Calculated properties

ordered Ca3Mg0.5Cd1.5Al in I4mm, #107 by r2SCAN (remark: without LO-TO splitting) => highest-frequency Γ mode without LO–TO splitting 220 cm⁻¹
MgPt2In in I4/mmm, #139 by SevenNet-l3i5 (machine-learned potential) => volume 16.8 Å³/atom
CsRb2InBr4 in P2/m, #10, uniaxially strained by +1.2% along [010] by DD-r²SCANH => computed band gap 5.39 eV
Sr2RhGa in R3m, #160 by PBEsol => volume 31.7 Å³/atom
PbCdSnSe3 in P3m1, #156 by PBEsol => lowest zone-center optical phonon frequency (negative if imaginary) 54.44 cm⁻¹
GdPt5Al2 in I4/mmm, #139 by HSE06 => lowest zone-center optical phonon frequency (negative if imaginary) 73.70 cm⁻¹
Na2GeN2 in I4/mmm, #139, under biaxial strain of -1.5% in the (100) plane by HSE06 => lowest zone-center optical phonon frequency (negative if imaginary) 83.52 cm⁻¹
VSe2 in R3m, #160 by HSE06+D3(BJ) => largest on-site spin moment 1.168 μB